Calculated properties

Formula; Space group; System; Theory; Remark; ΔE_sub [eV]
A15 SnZr3; -; substitutional Ge impurity at the Sn site (GeSn), 1 in 8; r2SCAN; -; 0.10
ScSrB4C4; P4/m; substitutional W impurity at the Sc site (WSc), 1 in 4; PBE; doubtful: it includes the strain energy of another functional's geometry; 4.82
protactinium antimonide Pa3Sb4; I-43d; substitutional La impurity at the Pa site (LaPa), 1 in 12; r2SCAN; -; -1.62
indium cobalt bismuth sulfide InCo3BiS2; R-3m; substitutional Sn impurity at the Bi site (SnBi), 1 in 4; PET-OMat-S (machine-learned potential); -; -0.73
LiPd7; Fm-3m; Mg substituting for Li, 1 in 4; PBEsol; doubtful; -0.90
LaYAl4 intermetallic; F-43m; substitutional Zr impurity at the La site (ZrLa), 1 in 4; LDA; doubtful: it includes the strain energy of another functional's geometry; 0.10
LaAgAl3 intermetallic; I4mm; substitutional Si impurity at the Al site (SiAl) (5-fold site), 1 in 27; PBE+D3(BJ); doubtful: it includes the strain energy of another functional's geometry; -0.29
Ba2HfZrO6; P4/mmm; Sc substituting for Hf, 1 in 4; PBEsol; -; 2.68
tetragonal WSi2; I4/mmm; Mo substituting for W, under -2.4% of biaxial strain in the (001) plane, 1 in 9; r2SCAN+rVV10; doubtful: it includes the strain energy of another functional's geometry; -0.49
calcium lead sulfide CaPbS2; R-3m; substitutional As impurity at the S site (AsS), 1 in 14; PBEsol; -; 2.51
hafnium titanium carbide HfTiC2; R-3m; substitutional Ag impurity at the Ti site (AgTi), 1 in 7; PET-OMat-S (machine-learned potential); -; 6.53
Mo2S3Te; P3m1; substitutional As impurity at the Te site (AsTe), 1 in 4; PBE+D3(BJ); -; 0.41